Computed values

wurtzite GaN with 8.33% Li and 16.7% Hf on the cation sublattice, 0 GPa, one Ga36Hf8Li4N48 quasirandom supercell, spatially uniform +P to −P switching through P6_3/mmc by DFT-LDA (remark: not checked against measurements) -> activation barrier for ferroelectric switching 251.7 meV per formula unit, energy of the switched state relative to the initial state, with the dopant sites unchanged 2.4 meV per formula unit, half the switched polarization along c 125.7 μC/cm2
aqueous oxidation of the Ge-Si bond of GeH2-Si on an edge of a ten-atom cage cut from silicon and capped with H, as on a (100) face, with Si elsewhere (a cluster model of SiGe) by H2O2, with 3 extra explicit solvent waters and 1 molar etchant, an alternative (concerted oxidation) to the lowest-lying pathway found by PBE0-D3(BJ)/SMD//B3LYP-D4 (remark: this method missed its lab check; ωB97M-V's barriers for Ge and SiGe are far above those from measured etch rates) -> maximum Gibbs energy rise from the reactants or any minimum to a later transition state at 25 °C 131.0 kJ/mol
Cd-doped BAs (F-43m, 5.7×10²⁰ cm⁻³, 1.56% of B sites substituted), regularly spaced neutral dopants, constrained to the pristine r2SCAN cell, no SO coupling by TASK on r2SCAN geometries (remark: not checked against measurements; its carriers are neither clearly free nor bound) -> E_C(doped) − E_C(undoped) with the host cores aligned 0.035 eV, unfolded spectral weight of the conduction band minimum 97 %, Cd character of the CBM 0.8 %
amorphous In-Ga oxide (In:Ga = 1:1), O atom (neighbours In at 2.15 Å (which has 5 O), In at 2.15 Å (6 O), In at 2.15 Å (5 O)), defect-free, quenched sample 6, 1 eV broadening, energy scale calibrated to ZnO's measured peak by LAK with a full core hole on r2SCAN geometries (remark: not checked against measurements; a learned potential made the glass) -> O K-edge absorption cross section at the 1st of 3 peaks 1.22 Mb, O K-edge absorption cross section at the 2nd of 3 peaks 0.78 Mb, σ_peak (O K-edge XAS, peak 3 of 3) 0.63 Mb
4H-SiC (P63mc), Au on Si's site, 4H polytype, charge 0, spin 3/2, on the hexagonal site of Si, about C3v symmetry, nucleus: C with 4 Si at 1.88 to 1.89 Å, 4.77 Å from the atom with the most spin, mean of 3 alike by HSE -> ¹³C isotropic hyperfine parameter a_iso 5.03 MHz, dipolar ¹³C hyperfine coupling constant T (A∥ = a_iso + 2T) 1.24 MHz, N↑ − N↓ in the atom's Voronoi cell 0.033 electrons, s-orbital spin population in the atom's PAW sphere 0.003 electrons, PAW-sphere p spin population of the atom 0.019 electrons
the aqueous cleavage of the Si-O bond of Si(CH3)(OH)2-OSi(OH)3 (a cluster model of a low-k organosilicate) by HF with H3PO4, 3 further explicit waters, etchant at 1 mol/L, its parts already together, associative path by r2SCAN-D4/SMD//B3LYP-D4 (remark: this method missed its lab check; in ωB97M-V/SMD it lies below a neighboring minimum, so is no barrier from that side) -> Gibbs energy of the Si–O cleavage/H-transfer transition state TS2 at 25 °C relative to the reactants at infinite separation 40.4 kJ/mol
amorphous Si2N2O with surface concentrations [NH2] = 1.7 nm⁻², [OH] = 3.4 nm⁻² and [NH] = 3.4 nm⁻², etch step (*NH)2(*O)SiF + HF(g) + H2O(g) → (*NH)2SiF2 + *OH + H2O(g) (HF breaking the Si-O back bond, with H2O as the proton's relay), initial-state bond distances at the Si site: 1.59 Å to F, 1.64 Å to O, 1.69 and 1.71 Å to N, with the 1.64 Å bond breaking, surface cell of 1.18 nm² by HSE06-D3(BJ)//r2SCAN+rVV10 (remark: not checked against measurements; a proton is already shared or passed in the adsorbed state; one patch of a glass that a learned potential made; one site of one small amorphous model; the surface is metastable, as it has a lower form) -> co-adsorption energy of the two reactant molecules (negative if bound) -1.49 eV
hexagonal lanthanum oxide, O vacancy next to Al replacing La, charge +1, spin 1/2, on the O site with 6 La at a mean 2.73 Å, about Cs symmetry, nucleus: La with 7 O at 2.32 to 2.73 Å, 7.43 Å from the atom with the most spin, mean of 2 alike by HSE (remark: the isotropic part lacks core polarization) -> principal ¹³⁹La hyperfine coupling of smallest magnitude 10.6 MHz, principal ¹³⁹La hyperfine coupling of second-largest magnitude 10.9 MHz, ¹³⁹La A-tensor principal component (largest in magnitude) 11.3 MHz